Compound & Case & Theory & Remark & Binding energy of F in the p-type limit (E$_{F}$ at the GaAs VBM, free-atom reference, positive if bound) [eV] & F binding energy E$_{b}$ (free-atom reference, positive if bound, E$_{F}$ at GaAs midgap) [eV] \\
\hline
F-decorated As vacancy near the Al$_{2}$O$_{3}$ interface on the Ga-terminated GaAs(001) surface & 1.7 Å inside GaAs from interface 1, the cation-terminated top GaAs (001) surface capped by Al$_{2}$O$_{3}$ & DFT (r2SCAN) & one site in one model; the defect moves or rebonds away from this site; includes a wider rearrangement of the stack; a lower state of another sort isn't counted; its depth differs with its charge; not checked against measurements & 4.82 & 5.24 \\